DFT results

formula & case & method & remark & lg(k$_{des}$/s⁻¹) at T = 200 °C & lg(k$_{des}$/s⁻¹) at T = 300 °C & lg(k$_{des}$/s⁻¹) at T = 400 °C \\
\hline
CH3Br adsorbed on Si-terminated hexagonal MoSi2(10-11) & - & detailed balance with unit sticking on optB88-vdW//rev-vdW-DF2 & the same calculation in rev-vdW-DF2 missed its lab check on binding energies & 10.2 & 10.9 & 11.3 \\
PhEt adsorbed on Mo(321) & PhEt: ethylbenzene & detailed balance with unit sticking on RPBE//rev-vdW-DF2 & the same calculation in rev-vdW-DF2 missed its lab check on binding energies & 9.0 & 10.7 & 11.8 \\
cyclo[CH2CH2CH2CH2CH2CH2CH2CH2] adsorbed on Ru(0001) & - & detailed balance with unit sticking on optB88-vdW//rev-vdW-DF2 & the same calculation in rev-vdW-DF2 missed its lab check on binding energies & 6.5 & 8.3 & 9.5 \\
adsorbed CH$_{3}$CH$_{2}$CHCH$_{2}$ on Ir(211) & - & detailed balance with unit sticking on r2SCAN+rVV10//rev-vdW-DF2 & the same calculation in rev-vdW-DF2 missed its lab check on binding energies & -8.1 & -3.6 & -0.5 \\
adsorbed CF$_{2}$O on Rh(111) & - & detailed balance with unit sticking on rev-vdW-DF2 & this method missed its lab check on binding energies & 11.4 & 12.4 & 13.0 \\
CH$_{3}$Cl adsorbate on (021)-oriented C49 TiSi$_{2}$ terminated by its Si plane (lattice constants a < c < b) & - & detailed balance with unit sticking on optB88-vdW//rev-vdW-DF2 & the same calculation in rev-vdW-DF2 missed its lab check on binding energies & 11.2 & 11.6 & 11.9 \\
adsorbed SiI$_{2}$(CH$_{3}$)$_{2}$ on Cu(111) & - & detailed balance with unit sticking on rev-vdW-DF2 & this method missed its lab check on binding energies & 9.4 & 10.6 & 11.4 \\
SiI$_{2}$/PtSi(011), Si-terminated, axes b < a < c & - & detailed balance with unit sticking on RPBE//rev-vdW-DF2 & the same calculation in rev-vdW-DF2 missed its lab check on binding energies & 3.8 & 6.1 & 7.7 \\